Calculated properties

## low-density a-InGaZnO₄ (ρ = 5.24 g/cm³), In atom (bonded to 6 O; 3.08 Å from the defect) at interstitial H (charge -1; as a hydroxyl; nearest metals Ga at 2.4 Å, Zn at 2.5 Å, Zn at 2.5 Å, In at 2.6 Å and In at 3.1 Å)
r2SCAN results
remark: not checked against measurements; a learned potential made the glass; metals trap two of the electrons, and in HSE06 such forms are almost never as stable as charge +1; includes a lasting rearrangement of the glass; without the cell's charged background, about 0.2 eV higher per unit of positive charge; with the core hole its sign may differ
initial-state In 1s binding-energy shift (relative to its element's mean in the defect-free film): 0.16 eV
initial-state In 1s binding-energy shift (relative to the same atom without the defect): -0.26 eV